DFT results

When a-Ge–Sb–S (16 at.% Ge, 7 at.% Sb and 77 at.% S) is calculated with r2SCAN+D3 (remark: a learned potential made the glass), the formation energy E_f is -0.149 eV atom⁻¹. When a-Si-Sr-Al-O-N (cation ratio Si:Sr:Al = 51:30:19, N/(N+O) = 0.19) is calculated with r2SCAN+rVV10 (remark: a learned potential made the glass; this method failed its lab check; its conductivities tend to be low), the κAF at 100 K is 0.378 W/(m·K), the κAF at 150 K is 0.515 W/(m·K), the κAF at 200 K is 0.611 W/(m·K), the κAF at 250 K is 0.680 W/(m·K), the κAF at 400 K is 0.800 W/(m·K) and the κAF at 500 K is 0.842 W/(m·K). We ran r2SCAN with HSE06's shift on amorphous Ge37Te30S19Se14 (remark: a learned potential made the glass) and found that its refractive index at 1550 nm is 3.224. We ran r²SCAN on a-Ge–Se–S (21 at.% Ge, 42 at.% Se and 37 at.% S) (remark: a learned potential made the glass) and found that its dielectric constant κ (static) is 6.350.